PW6B95-D3(BJ)//ωB97X-D3(BJ) predicts that the gas-phase ligand exchange Cu(iPr-amd) + SiH3N(CH3)2 → Cu(N(CH3)2) + SiH3N(C(CH3)(NCH(CH3)2))(CH(CH3)2) (iPr-amd: N,N'-diisopropylacetamidinate) (remark: not checked against measurements) has a singlet TS enthalpy at 298 K with respect to the isolated reactants (step 1 of 2) of -67.6 kJ/mol.